Calculations on a (110) slab of monoclinic Nb₂Mo₂CN₃ in P2/m, monoclinic (thickness t = 10.2 Å) with GGA-PBEsol yield a work function of 3.78 eV.
Calculations on a (001) slab of orthorhombic Pb₂CdS₃ in Cmcm, orthorhombic (thickness t = 11.7 Å) with r²SCAN yield an electron affinity of 3.19 eV.
With r²SCAN, we obtain for InAl2P2Sb in Imm2 a hole mass (harmonic mean over directions) of 0.327 m_e.
Calculations on Ga substituting for Zn in CdHg2ZnS4 in I-42m (1 in 4) with r²SCAN yield a lattice constant a of 5.804 Å, a lattice constant c of 11.57 Å, a mean distance from the doped site to its 4 nearest neighbours of 2.315 Å and a change in volume per atom of 1.242 %.
With GGA-PBEsol, we obtain for vanadium on the Ti site (site 4 of 4) in monoclinic HfTi₇N₈ in C2/m, monoclinic (1 in every 21 substituted) a density of states within about 0.4 eV of the Fermi level of 0.421 states/eV per atom.
Calculations on a (100) slab of monoclinic LaPtGe₃ in P2/m, monoclinic (thickness t = 17.0 Å) with GGA-PBEsol yield a surface energy of 1.18 J/m2.
With r²SCAN, we obtain for orthorhombic Ga₃Al₂AsNP₃ in C222₁, orthorhombic an electron effective mass of 0.23 m_e.
With optB86b-vdW, we obtain for the (100) surface of Mg2CdS2Se in Cmc21 (18.5 Å film) a computed smallest direct gap of 2.447 eV.
With GGA-PBEsol, we obtain for Pb substituting for Na in Rb2Na2ThO4 in C2/m (1 in 6) a substitution energy of 1.33 eV.
With HSEsol, we obtain for MnFe5GeGa in Amm2 a magnetic moment of 2.08 μB/atom.
Calculations on a (10-10) slab of hexagonal MnNi₅ in P-62m, hexagonal (thickness t = 3.7 Å) with HSE yield a computed band gap of 0.00 eV.
Calculations on a neutral missing P atom (site 1 of 3) in monoclinic In₅GaP₃As₃ in Pm, monoclinic (24-atom supercell, elemental reference states) with HSE (remark: doubtful: it includes the strain energy of another functional's geometry) yield a formation energy of 2.71 eV.